Q: What does r²SCAN give for face-centered cubic Pt?
A: The D(E) averaged from about 0.2 eV below to about 0.2 eV above E$_F$ is 1.748 states/eV per atom, the avg. Fermi velocity v$_F$ is 4.364 10⁵ m/s, the arithmetic mean of the Voigt and Reuss shear moduli is 51.97 GPa, the modulus of elasticity (Hill average) is 146.7 GPa, the elastic stiffness constant C$_{11}$ is 333.4 GPa and the elastic stiffness constant C$_{12}$ is 245.1 GPa.
As measured, Pt (Fm-3m) has a shear modulus of 61 GPa (polycrystal, 291 K, pure, cast), a Young's modulus of 168 GPa (isotropic), a C11 of 346.7 GPa (cubic, single crystal) and a C12 of 250.7 GPa (cubic, single crystal).

Q: What does GGA-PBE give for RuHfSr$_{2}$O$_{6}$ (I4/m) (shear strain of +1.12% between the [110] and [001] directions) (remark: doubtful: the cells may differ in a second way, such as a distortion that only some of them made, so their differences needn't come from the stated change)?
A: The D(E) averaged from about 0.2 eV below to about 0.2 eV above E$_F$ is 0.283 states/eV per atom, the spin polarisation near the Fermi level is -98.94 %, the strain energy per atom is -0.194 meV per atom and the tangential stress is 0.390 GPa.

Task: estimate the r²SCAN result for HfTaC2 (P4/mmm).
Answer: D(E) averaged from about 0.2 eV below to about 0.2 eV above E$_F$ 0.251 states/eV per atom and avg. Fermi velocity v$_F$ 8.508 10⁵ m/s

Q: What does GGA-PBE give for WTiO4 (Cmmm) (+2.25% shear strain between [100] and [010])?
A: The D(E) averaged from about 0.2 eV below to about 0.2 eV above E$_F$ is 0.640 states/eV per atom, the strain energy per atom is 0.714 meV per atom and the tangential stress is 0.993 GPa.

Q: What does AM05 give for BiFeO$_2$S (P4mm) (remark: not the ground state; doubtful)?
A: The D(E) averaged from about 0.2 eV below to about 0.2 eV above E$_F$ is 0.324 states/eV per atom and the spin polarisation near the Fermi level is -35.69 %.

Q: What does DFT-LDA give for TiWSi$_4$ (F222)?
A: The D(E) averaged from about 0.2 eV below to about 0.2 eV above E$_F$ is 0.333 states/eV per atom.

Task: estimate the r²SCAN result for Sn2PbSi (R3m) (-2% uniaxial strain along [0001]).
Answer: D(E) averaged from about 0.2 eV below to about 0.2 eV above E$_F$ 0.086 states/eV per atom, strain energy per atom 3.303 meV per atom and uniaxial stress (tension positive) -1.605 GPa

Q: What does r²SCAN give for Mn$_2$AuAl (Pmmm) (-0.75% biaxial strain in the (001) plane)?
A: The D(E) averaged from about 0.2 eV below to about 0.2 eV above E$_F$ is 0.604 states/eV per atom, the avg. Fermi velocity v$_F$ is 3.788 10⁵ m/s, the spin polarisation near the Fermi level is -45.04 % and the maximum local spin moment is 3.534 μB.

Q: What does r²SCAN+SOC give for PtPdSi (P$\bar{6}$2m)?
A: The D(E) averaged from about 0.2 eV below to about 0.2 eV above E$_F$ is 0.174 states/eV per atom.

Task: estimate the rSCAN result for HfPd$_2$Te$_4$Se$_2$ (P3m1) (-0.8% biaxial strain in the (0001) plane).
Answer: D(E) averaged from about 0.2 eV below to about 0.2 eV above E$_F$ 0.451 states/eV per atom

Task: estimate the DFT-LDA result for a sheet of Cr2Te2P (remark: not the ground state).
Answer: D(E) averaged from about 0.2 eV below to about 0.2 eV above E$_F$ 0.694 states/eV per atom, spin polarisation near the Fermi level 44.72 % and maximum local spin moment 2.326 μB

Q: What does r²SCAN+rVV10 give for CrTi$_3$ZrN$_5$ (I4mm) (-1.6% biaxial strain in the (001) plane)?
A: The D(E) averaged from about 0.2 eV below to about 0.2 eV above E$_F$ is 0.341 states/eV per atom, the spin polarisation near the Fermi level is -11.01 % and the maximum local spin moment is 2.194 μB.

Task: estimate the DFT-LDA result for ordered Sn$_{0.5}$Si$_{1.5}$GeC (Pmm2) (+1.5% uniaxial strain along [010], other dimensions held).
Answer: D(E) averaged from about 0.2 eV below to about 0.2 eV above E$_F$ 0.237 states/eV per atom

Q: What does GGA-PBEsol give for Al$_2$AsN (Cm)?
A: The D(E) averaged from about 0.2 eV below to about 0.2 eV above E$_F$ is 0.033 states/eV per atom.

Q: What does GGA-PBEsol give for ordered Hf$_{0.25}$Zr$_{0.75}$Si (Pmmm)?
A: The D(E) averaged from about 0.2 eV below to about 0.2 eV above E$_F$ is 0.453 states/eV per atom.

Q: What does GGA-PBE give for AgPd (P3m1) (+2.4% biaxial strain in the (11-20) plane, other dimensions held)?
A: The D(E) averaged from about 0.2 eV below to about 0.2 eV above E$_F$ is 0.786 states/eV per atom, the avg. Fermi velocity v$_F$ is 4.110 10⁵ m/s, the strain energy per atom is 15.16 meV per atom and the half-trace of the in-plane stress tensor (compression negative) is 5.737 GPa.